Computed values

Task: estimate the HSE06 result for cubic barium stannate in Pm-3m.
Answer: calculated band gap 2.64 eV
Experimentally, BaSnO3 (Pm-3m) has a band gap of 3.1 eV (perovskite).

Q: What does r2SCAN give for SrO3 in Aea2?
A: The calculated band gap is 2.88 eV.